First-principles data

r²SCAN predicts that Cu2PbO2 (C2/c) (+2.25% shear strain between [001] and [010]) has an E_strain of 0.507 meV/atom and a shearing stress (τ) of 0.497 GPa.
r2SCAN+SOC predicts that HfZr3Nb2N6 (P3m1) has an electronic density of states near the Fermi level (within about 0.4 eV) of 0.363 states/eV per atom.